1. SnLa2Se in I41/amd: r2SCAN+rVV10 volume 32 Å³ per atom
2. LiCuCoF6 in P42nm: r2SCAN+U electron effective mass 9.20 electron masses
3. Co2YLa3 in C2/m: DFT (r2SCAN) mean Bader charge (La) 0.76 e, mean Bader charge (Y) 1.21 e, mean Bader charge (Co) -1.75 e
4. Ti8CN3 in C2/m: DFT (r2SCAN) density 4.82 g/cm³
5. Ga (elemental gallium) in P-1: DFT (r2SCAN) states at the Fermi level per eV per atom of its element (Ga 4s) 0.079, states at the Fermi level per eV per atom of its element (Ga 4p) 0.25
6. vanadium(IV) oxide(M1): hybrid DFT (HSE06) theoretical band gap 1.9 eV; vs experiment: band gap = 0.7 eV (300 K)
7. Zn2TbGdAs2O2 in P4mm: DFT (r2SCAN) (remark: 4f levels left out) theoretical band gap 1.5 eV
8. WSr2O5 in Cmcm: DFT (r2SCAN) density 5.45 g/cm³
9. Pd2CuK3F9 in C2/m: DFT (r2SCAN) electron mass (along b) 1.6 m_e, electron mass (along c) 2.2 m_e
10. Ac5RbTe8 in I-4: r2SCAN+rVV10 theoretical least direct gap with spin-orbit coupling 1.57 eV
11. Pd4LaSr in F-43m: DFT (r2SCAN) electrons per atom (filled shells, La 5d) 2.2, band centre from the Fermi level (filled shells, La 5d) -2.61 eV, electrons per atom (filled shells, La 4f) 0.2, band centre from the Fermi level (filled shells, La 4f) -2.37 eV, electrons per atom (filled shells, Pd 4d) 9.4, band centre from the Fermi level (filled shells, Pd 4d) -2.90 eV
12. TaBiTe2 in P1: r2SCAN+rVV10 formation energy -0.2 eV per atom